First-principles data

formula, symmetry, system, theory, result
CsNdS₂, P6₃/mmc, "ε_biax = +3% in the (0001) plane, all other strains zero", PBEsol+SOC, calculated band gap 0.00 eV
AuPAs, P3m1, -, RPA@r2SCAN, formation energy 0.19 eV/atom
kesterite-type CZTS, -, "(001) biaxial strain, ε = -1.2%", PET-OMat-S (machine-learned potential), "energy relative to the unstrained cell 1.430 meV/atom; mean in-plane stress, positive in tension -0.944 GPa"
Mo₂ZrS₃Te₃, P3m1, keeping the Hf₂ZrS₃Te₃ lattice, LDA, density of states within about 0.2 eV of the Fermi level 0.803 states/eV per atom; largest spin moment on one atom 0.000 μB; spin polarisation near the Fermi level 36.57 %
Ta₂Nb₂Pt, Cm, uniaxial strain ε = +2.4% along [010], optB86b-vdW, density of states within about 0.2 eV of the Fermi level 0.817 states/eV per atom
LiAgRuH6, P-6m2, on the lattice of LiInRuH6, GGA-PBEsol, density of states within about 0.2 eV of the Fermi level 0.316 states/eV per atom
TaCoGe, P4/nmm, -, BEEF-vdW, volume 14.3 Å³/atom
GaB3As3Sb, P3m1, -, PET-OMAD-S (machine-learned potential), formation energy 0.15 eV/atom